DFT results

crystal  functional  remark  thermochemical threshold energy at 0 K [eV]
the gas-phase dissociative ionization e⁻ + ZnH(SiMe3) → Zn(SiMe3)⁺ + H + 2 e⁻  r2SCAN-D4//ωB97X-D3(BJ)  not checked against measurements  9.16
gas-phase dissociative ionization e⁻ + SnH(OMe)3 → Sn(OMe)3 + H⁺ + 2 e⁻  r2SCAN-D4//ωB97X-D3(BJ)  not checked against measurements  16.34
the gas-phase dissociative ionization e⁻ + Fe(PF3) → Fe⁺ + PF3 + 2 e⁻  PBE0-D3(BJ)//ωB97X-D3(BJ)  not checked against measurements; a ground state's spin is unsure  7.94
gas-phase dissociative electron attachment e⁻ + SiMe(OH) → SiMe⁻ + OH  CCSD(T)//ωB97X-D3(BJ)  not checked against measurements  4.41
the gas-phase dissociative electron attachment e⁻ + Si(OH)(OMe)2 → Si(OH)(OMe) + OCH3⁻  B2GP-PLYP-D3(BJ)//ωB97X-D3(BJ)  not checked against measurements  1.36
gas-phase ion-pair formation e⁻ + GeMeBr → GeMe⁺ + Br⁻ + e⁻  B2GP-PLYP-D3(BJ)//ωB97X-D3(BJ)  not checked against measurements  7.30
the gas-phase dissociative electron attachment e⁻ + PdCp(OH) → PdCp + OH⁻  PBE0-D3(BJ)//ωB97X-D3(BJ)  not checked against measurements; a ground state's spin is unsure; a structure keeps a stray imaginary mode  1.12
the gas-phase ion-pair formation e⁻ + NbOF2 → NbF2⁺ + O⁻ + e⁻  PBE0-D3(BJ)//ωB97X-D3(BJ)  not checked against measurements  13.78